Crystal & Space group & Case & Method & Remark & Result \\
\hline
alpha-quartz SiO2 & P3221 & F on O's site next to interstitial H, charge 0 & DFT (r2SCAN) & - & Bader charge of Si (one atom 0.7 Å from the defect's centre) 3.10 e; Bader charge of O (one atom 1.4 Å from the defect's centre) -1.62 e; Bader charge of O (one atom 1.6 Å from the defect's centre) -1.60 e; Bader charge of O (one atom 1.7 Å from the defect's centre) -1.61 e; Bader charge of Si (one atom 3.0 Å from the defect's centre) 3.23 e; Bader charge of Si (one atom 3.2 Å from the defect's centre) 3.23 e \\
O interstitial in amorphous Ga-Zn-O (Ga:Zn = 1:5) & - & charge -2, as an oxide ion, with O bonded to Zn at 1.99 Å, Zn at 2.03 Å, Zn at 2.12 Å, Zn at 2.16 Å, Zn at 2.29 Å & DFT (r2SCAN) & a learned potential made the glass & highest harmonic wavenumber of the defect's atoms, with the host held 455 cm-1; Bader charge of that O -1.30 e \\
aqueous equilibrium [CeF6]²⁻ + F⁻ ⇌ [CeF7]³⁻ & - & - & ωB97M-V/C-PCM//B3LYP-D4 with no outer waters & the same calculation in ωB97M-V/SMD missed its lab check & log10 of the binding constant at 25 °C 0.4 \\
bare α-Al$_{2}$O$_{3}$ (0001) substrate & - & surface Al atom (bonded to 6 O; 0.7 Å below the adsorbate-free surface's top heavy atom) beside reacted GeCl4 (split into Cl3Ge (on Al and O) and Cl (on Al)), coverage = 0.73/nm2 & HSE06 ΔSCF on r2SCAN+rVV10 geometries & its lab check passed, but had no case like this; its calibration, in a metal, may not carry over; other products may be lower & core-level Al 2p3/2 binding energy (from the vacuum level of the adsorbate-free surface, calibrated to one measured line) 78.66 eV \\